Computed values

Calculations on a surface Al atom (bonded to 6 Ru and 3 Al, and to Ni of the adsorbate; 0.1 Å below the adsorbate-free surface's top heavy atom; one of 2 alike) beside intact adsorbed NiCp2 on bare (110) face of RuAl (θ = 1.00 nm⁻²) with r2SCAN ΔSCF on r2SCAN+rVV10 geometries (remark: its lab check passed, but had no case like this; partly dissociated, with a bond stretched by over 18%; its calibration, in a metal, may not carry over) yield an Al 2p3/2 core-level binding energy (CLBE, Fermi-level reference, aligned to one measured peak) of 71.60 eV.
With HSE06 ΔSCF on r2SCAN+rVV10 geometries, we obtain for an Al atom (in C4H10AlO; bonded to O and C, and to 2 O of the surface) of the adsorbed product of the step O-H* + AlMe2(OiPr) → O-AlMe(OiPr)* + CH4 on hydroxylated (001) surface of anatase TiO2 with 4.7 terminal OH groups per nm² (θ = 0.78 nm⁻²) (remark: its lab check passed, but had no case like this; the real surface's full reconstruction is left out; its calibration, in a metal, may not carry over; the product may have lower forms) an Al 2p3/2 BE (vs. E_vac of the adsorbate-free surface, one-point calibration to experiment) of 78.74 eV.
With PBEsol ΔSCF on r2SCAN+rVV10 geometries, we obtain for a surface Al atom (bonded to H and 7 Al; 0.2 Å above the adsorbate-free surface's top heavy atom) beside the adsorbed product of the step H2O → OH* + H* (H2O dissociates at a bond to H) on adsorbate-free Al (111) facet (θ = 0.91 nm⁻²) (remark: its lab check passed, but had no case like this; the product may have lower forms) an Al 2p3/2 core-level binding energy (CLBE, Fermi-level reference, aligned to one measured peak) of 72.62 eV and a XPS chemical shift of Al 2p3/2 from the substrate component of -0.02 eV.
Calculations on an Al atom (bonded to 2 C, and to F of the surface) of intact adsorbed AlMe3 on fluorinated (-111) facet of m-HfO2 (θ_F = 18.3 nm⁻²) (θ = 0.76 nm⁻²) with PBEsol ΔSCF on r2SCAN+rVV10 geometries (remark: its lab check passed, but had no case like this; the surface is metastable, as it has a lower form; partly dissociated, with a bond stretched by over 18%; its calibration, in a metal, may not carry over; at best metastable, as a reacted form is lower; a bond of the surface opens) yield an Al 2p3/2 BE (vs. E_vac of the adsorbate-free surface, one-point calibration to experiment) of 80.24 eV.
With PBEsol ΔSCF on r2SCAN+rVV10 geometries, we obtain for an Al atom (in CH3Al; bonded to C, and to 2 N and Ga of the surface) of reacted AlMe3 (split into CH3Al (on Ga and N) and 2 × CH3 (on Ga)) on bare (10-10) face of GaN (θ = 1.01 nm⁻²) (remark: its lab check passed, but had no case like this; its calibration, in a metal, may not carry over; other products may be lower) an Al 2p3/2 BE (vs. E_vac of the adsorbate-free surface, one-point calibration to experiment) of 79.12 eV.
With r2SCAN ΔSCF on r2SCAN+rVV10 geometries, we obtain for a surface Al atom (bonded to 6 O; 1.6 Å below the adsorbate-free surface's top heavy atom) beside reacted HF (split into F (on Al) and H (on O)) on hydroxylated α-Al2O3(1-102), with 4.1 terminal OH and 4.1 bridging OH per nm² (coverage 0.82 per nm²) (remark: its lab check passed, but had no case like this; its calibration, in a metal, may not carry over; other products may be lower) an Al 2p3/2 BE (vs. E_vac of the adsorbate-free surface, one-point calibration to experiment) of 79.21 eV.
Calculations on a surface Al atom (bonded to 3 N; 2.0 Å below the adsorbate-free surface's top heavy atom) beside intact adsorbed HNMe2 on AlN(0001), with three F for every four top Al atoms (coverage 1.00 per nm²) with r2SCAN ΔSCF on r2SCAN+rVV10 geometries (remark: its lab check passed, but had no case like this; the slab has an unscreened polarization field; the slab's own field lowers the top's lines by roughly 0.55 eV against the substrate's; its calibration, in a metal, may not carry over; a bond of the surface opens) yield an Al 2p3/2 BE (vs. E_vac of the adsorbate-free surface, one-point calibration to experiment) of 80.68 eV.
Calculations on an Al atom (bonded to 3 C, and to O of the surface) of intact adsorbed AlEt3 on hydroxylated monoclinic ZrO2(-111), with 4.5 bridging OH per nm² (coverage 0.75 per nm²) with HSE06 ΔSCF on r2SCAN+rVV10 geometries (remark: its lab check passed, but had no case like this; its calibration, in a metal, may not carry over; a bond of the surface opens) yield an Al 2p3/2 BE (vs. E_vac of the adsorbate-free surface, one-point calibration to experiment) of 76.59 eV.